Relaxed structures from a DFT study of the aqueous cleavage of the Si-H bond of Si(SiH3)F2-H (a cluster model of silicon) by HF2⁻ with NH4⁺; 3 further explicit waters, its parts already together

They can include metastable forms and fragments. Learned potentials proposed many of the starting structures.

The reactants' complex (4 F, 15 H, 1 N, 3 O and 2 Si atoms, singlet), relaxed in B3LYP-D4 in a continuum of water:
25
pbc="F F F"
F 0.077 -0.222 3.172
Si 0.71 -0.91 1.834
F 2.109 -1.499 2.446
Si -0.604 -2.732 1.193
H 1.117 0.182 0.946
F 1.823 -2.017 -0.534
F 0.977 -0.51 -2.089
N 1.474 2.031 -1.301
O -1.573 0.246 0.82
O -1.643 -0.237 -1.841
O -0.425 2.72 0.661
H -1.061 -2.625 -0.209
H -1.794 -2.799 2.084
H 0.17 -3.99 1.364
H -0.925 1.874 0.779
H 1.296 1.045 -1.619
H 2.407 2.089 -0.88
H 1.437 2.666 -2.106
H 0.755 2.319 -0.591
H -1.698 0.058 -0.148
H -2.435 0.099 1.236
H 1.45 -1.352 -1.237
H -1.887 0.551 -2.349
H -1.083 3.366 0.364
H -0.67 -0.351 -1.992

The products' complex (4 F, 15 H, 1 N, 3 O and 2 Si atoms, singlet), relaxed in B3LYP-D4 in a continuum of water:
25
pbc="F F F"
F 1.755 1.285 -0.237
Si 0.77 1.516 -1.532
F 1.486 0.133 -2.302
Si -1.333 0.505 -1.766
H -1.108 -3.459 0.988
F 1.445 2.479 -2.674
F 0.111 2.916 -0.76
N 1.422 -1.105 1.488
O 1.557 -2.317 -1.062
O -1.111 -0.084 2.075
O -1.011 2.629 1.729
H -2.437 1.262 -1.121
H -1.649 0.37 -3.215
H -1.307 -0.865 -1.188
H -1.031 -2.91 0.467
H 1.446 -1.611 0.571
H 0.454 -0.746 1.682
H 1.716 -1.735 2.241
H 2.067 -0.309 1.44
H 1.527 -1.496 -1.596
H 0.722 -2.771 -1.256
H -1.132 0.894 1.924
H -1.83 -0.445 1.533
H -1.881 3.057 1.734
H -0.646 2.807 0.837

An intermediate (4 F, 15 H, 1 N, 3 O and 2 Si atoms, singlet), relaxed in B3LYP-D4 in a continuum of water:
25
pbc="F F F"
F -0.127 -2.472 0.804
Si -0.956 -1.751 -0.588
F -1.832 -1.029 -1.923
Si 1.133 -0.981 -1.349
H -1.604 -3.052 -0.859
F 1.037 1.377 2.636
F -1.785 -0.759 0.467
N 1.491 -1.351 2.74
O -1.662 1.482 -2.946
O -0.089 2.778 -1.138
O -0.813 1.742 1.191
H 1.072 -0.121 -2.561
H 2.012 -2.142 -1.664
H 1.808 -0.208 -0.269
H -0.637 2.32 -1.826
H 0.865 -1.796 2.036
H 0.831 2.578 -1.369
H 2.468 -1.558 2.505
H 1.286 -1.725 3.673
H -1.78 0.574 -2.591
H -0.514 2.13 0.313
H 1.343 -0.318 2.734
H -2.553 1.862 -2.971
H -1.215 0.877 0.974
H 0.218 1.544 1.981

An intermediate (4 F, 15 H, 1 N, 3 O and 2 Si atoms, singlet), relaxed in B3LYP-D4 in a continuum of water:
25
pbc="F F F"
F 2.143 -0.556 -0.607
Si 0.813 0.375 -1.359
F -0.584 1.264 -2.033
Si 0.812 -1.09 -3.236
H 0.685 1.17 -0.096
F 1.926 1.49 -2.055
F -0.381 -0.855 -0.581
N 1.405 -1.472 1.846
O -2.394 2.17 -0.319
O -0.242 0.617 3.032
O -1.925 0.111 1.1
H 1.29 -2.478 -2.929
H 1.671 -0.657 -4.388
H -0.541 -1.297 -3.851
H -0.551 0.5 3.946
H 2.208 -1.739 2.426
H 0.147 1.507 3.001
H 0.869 -0.717 2.317
H 0.796 -2.288 1.724
H -1.761 1.917 -1.037
H -1.301 -0.354 0.427
H 1.732 -1.142 0.908
H -3.272 2.183 -0.733
H -1.341 0.362 1.886
H -2.204 0.979 0.613
